Crystal & Space group & System & Theory & Remark & Result \\
\hline
GeAsSe & C2/m & hydrogen interstitial & r2SCAN+rVV10 with HSE06 band edges & further charges may be stable & transition level (+/-) above E$_v$ 0.94 eV; transition level (+/-) below E$_c$ 0.14 eV \\
Ag$_2$GeO$_3$ & P2$_1$2$_1$2$_1$ & substitutional carbon on the oxygen site, 4a position with (x, y, z) = (0.19, 0.64, 0.71) & HSE06 & - & transition level (2+/0) above E$_v$ 0.52 eV; transition level (2+/0) below E$_c$ 0.79 eV; acceptor ionization energy (0/-) 1.31 eV; acceptor level (0/-) below E$_c$ 0.00 eV \\